When the gas-phase ion-pair formation e⁻ + InF2Cl → InFCl⁺ + F⁻ + e⁻ is calculated with r2SCAN-D4//ωB97X-D3(BJ) (remark: not checked against measurements), the thermochemical threshold at 0 K is 9.69 eV.
When gaseous Zr(NEtMe) (name: (ethylmethylamido)zirconium) is calculated with ωB97X-D3(BJ) (remark: a ground state's spin is unsure), the Zr partial atomic charge (Hirshfeld) is 0.09 e, the Hirshfeld charge on the NEtMe ligand is -0.08 e, the unpaired spin population on zirconium from Hirshfeld analysis is 0.99 and the Hirshfeld spin on the ethylmethylamide ligand is 0.01.
When single Ti atom on free-standing monolayer 1H-MoSe2 with a V_MoSe6 vacancy complex (one Mo and its six Se neighbours missing) is calculated with HSE06+rVV10 on r2SCAN+rVV10 geometries (remark: not checked against measurements; may not be converged; the empty opening is metastable; leaving the opening costs more), the activation energy for penetration of the sheet from its lowest-energy site is 0.83 eV.
When Mo(CO)6 adsorbed on Mo(110), with half a layer of O in threefold hollows (2×1) (1.12 nm² cell, gas at 10 Pa) is calculated with transition-state theory on optB88-vdW//r2SCAN+rVV10 (remark: not checked against measurements), the log10 θ_eq of the intact molecule at 250 °C, neglecting reactions is -9.7.
When the etch step (*O)2SiF(OH) + HCl(g) → (*O)2SiClF + H2O(g) (HCl replacing OH) on α-quartz SiO2(0001) surface with 9.7 geminal OH groups per nm² (periodic slab with a lateral area of 1.44 nm²) is calculated with HSE06-D3(BJ)//r2SCAN+rVV10 with a CCSD(T) cluster correction (remark: not checked against measurements), the ΔE_ads prior to reaction (< 0 when bound) is -0.24 eV, the ΔE_rxn with reactants and products at infinite separation is 0.66 eV, the final-state energy relative to the separated reactants (products still adsorbed) is 0.19 eV and the E_des of the gaseous product is 0.47 eV.
We ran r2SCAN+rVV10 on MoO2Cl2 adsorbate on a clean TiSi2(001) substrate (C54 phase) (associative (non-dissociative) adsorption at 0.64 nm⁻²) (remark: partly dissociated, with a bond stretched by over 18%; the thin slab distorts; the surface is metastable, as it has a lower form; at best metastable, as a reacted form is lower in r2SCAN+rVV10) and found that its deformation energy of the surface is 0.75 eV, its adsorbate contribution to the deformation energy is 7.42 eV, its interaction term of the adsorption energy, with adsorbate and surface in their deformed geometries is -13.70 eV, its non-local dispersion part of the adsorption energy is -0.56 eV, its zero-point energy change upon adsorption (ΔZPE) is 0.00 eV and its highest-frequency harmonic mode of the adsorbate is 687 cm^-1.
When an In atom (neighbours O at 2.08, 2.18, 2.22 and 2.24 Å; H at 1.80 Å; nearest metal Zn at 3.00 Å; 1.8 Å from the defect) at an O vacancy holding two H (charge 0; as two H on metals; the missing O was bonded to 2 In and 1 Zn; nearest metals Zn at 1.9 Å, In at 2.0 Å, In at 2.1 Å, In at 3.1 Å and In at 3.4 Å) in amorphous In-Zn-O with In:Zn = 1:1 is calculated with r²SCAN (remark: not checked against measurements; a learned potential made the glass; includes a lasting rearrangement of the glass; with the core hole its sign may differ), the In 1s binding energy shift without final-state effects, relative to the In average in the defect-free film is 0.33 eV and the In 1s binding energy shift in the initial-state approximation, relative to the same atom without the defect is 0.31 eV.
When wurtzite CdSe, 180° domain wall, (21-30) wall plane (IDB*-type boundary kinked every 2½ cells, advancing by displacement of its kinks) is calculated with r²SCAN (remark: not checked against measurements), the domain wall energy density is 107.1 mJ/m², the Peierls energy barrier for one-step translation of the whole domain wall is 59.8 mJ/m² and the polarisation change across the domain wall is 96.8 μC cm⁻².
We ran PBEsol + harmonic transition-state theory on rescaled r2SCAN geometries and vibrations on interstitial Cl diffusion in cubic ruthenium monosilicide in Pm-3m, cubic (remark: not checked against measurements; the small cell strains the interstitial, raising its energy; the small cell strains the saddle, raising its energy; most of the impurity would be trapped at vacancies, so a measured diffusivity would be lower) and found that its log₁₀ D (D in m²/s) at 100 °C is -14.2, its log₁₀ D (D in m²/s) at 400 °C is -10.8, its log₁₀ D (D in m²/s) at 800 °C is -9.3, its Arrhenius activation energy E_a of diffusion at 400 °C is 0.56 eV and its log10 of the diffusion pre-exponential factor D_0 (m²/s) at 400 °C is -6.6.
We ran r²SCAN on an In atom (bonded to 6 O; 3.86 Å from the defect) at interstitial H (charge -1; as H on metal; nearest metals In at 1.9 Å, In at 1.9 Å, In at 2.8 Å, In at 3.0 Å and In at 3.3 Å) in amorphous In-Ga oxide (In:Ga = 2:1) (remark: not checked against measurements; a learned potential made the glass; usually not the lowest form at this charge; includes a lasting rearrangement of the glass; without the cell's charged background, about 0.2 eV higher per unit of positive charge; with the core hole its sign may differ) and found that its In 1s binding energy shift without final-state effects, relative to the In average in the defect-free film is -0.21 eV and its In 1s binding energy shift in the initial-state approximation, relative to the same atom without the defect is -0.01 eV.
We ran HSE06 (relaxed in HSE06) on interstitial O in amorphous In-Ga-Zn oxide (In:Ga:Zn = 1:1:4) (at a site where it rests at charge 0 as a peroxide ion, with O bonded to Zn at 1.94 Å, Zn at 2.02 Å, Zn at 2.26 Å, and O bonded to In at 2.11 Å, In at 2.19 Å) (remark: a learned potential made the glass; not checked against measurements, and a related check on crystals missed; one site in one model) and found that its E_CBM - E(0/−1) is 0.15 eV, its E_CBM - E(−1/−2) is 1.48 eV, its E(0/−2) - E_VBM is 1.61 eV, its acceptor ionization energy (0/−1) is 2.27 eV and its E(−1/−2) - E_VBM is 0.94 eV.
We ran PBE0-D3(BJ) on the gas-phase reaction AuCl(PEt3) → AuCl + PEt3 and found that its length of the Au-P bond to the dissociating ligand before dissociation is 2.227 Å, its total Wiberg-Mayer bond index to the leaving ligand is 0.64, its relaxed force constant of the breaking bond is 234 N/m, its QTAIM charge of the leaving ligand in the reactant is 0.50 e and its ΔE_elec for dissociation into unrelaxed fragments is 326 kJ/mol.